When rhombohedral AcHO (101̄0) (space group R3̄m) (film thickness 7.2 Å) is calculated with DFT-PBEsol, the surface energy σ is 1.0 J/m².

We ran DFT-HSE06 on rhombohedral KRhSe₂ (112̄0) (space group R3̄m) (film thickness 9.6 Å) (remark: doubtful: it includes the strain energy of another functional's geometry) and found that its surface energy σ is 0.7 J/m².

We ran r2SCAN+rVV10 on rhombohedral Ba₂IrNiZn₆ (112̄0) (space group R3̄m) (film thickness 9.9 Å) (remark: doubtful: it includes the strain energy of another functional's geometry) and found that its surface energy σ is 1.2 J/m².

When the (001) surface of CaGeO3 (space group C2/c) (5.4 Å film) is calculated with SevenNet-0 (machine-learned potential), the surface energy σ is 0.8 J/m².

When rhombohedral BKS₂ (101̄1) (space group R3̄c) (film thickness 10.7 Å) is calculated with DFT-r2SCAN, the surface energy σ is 0.2 J/m².

We ran r2SCAN+SOC on rhombohedral Al₄Pt₂Rh (0001) (space group R3̄m) (film thickness 13.7 Å) (remark: doubtful: it includes the strain energy of another functional's geometry) and found that its surface energy σ is 1.6 J/m².

We ran SCAN+rVV10 on the (001) surface of Mg6Ga5Al (space group Immm) (12.8 Å film) (remark: doubtful: it includes the strain energy of another functional's geometry) and found that its surface energy σ is 0.9 J/m².

When cubic GaMnRh₂ (110) (space group Fm3̄m) (film thickness 6.3 Å) is calculated with DFT (LDA) (remark: doubtful: it includes the strain energy of another functional's geometry), the surface energy σ is 2.4 J/m².

When monoclinic Ca₃SrZn (010) (space group Cm) (film thickness 6.2 Å) is calculated with DFT-r2SCAN, the surface energy σ is 0.6 J/m².

When cubic AlCuGe (110) (space group F4̄3m) (film thickness 10.1 Å) is calculated with TM (remark: doubtful: it includes the strain energy of another functional's geometry), the surface energy σ is 1.3 J/m².

When orthorhombic BeHgTe₅Zn₃ (100) (space group Imm2) (film thickness 8.5 Å) is calculated with N12 (remark: doubtful: it includes the strain energy of another functional's geometry), the surface energy σ is 0.2 J/m².

We ran DFT-r2SCAN on the (11-20) surface of Ta4C2SbAs (space group P-6m2) (8.3 Å film) and found that its surface energy σ is 2.2 J/m².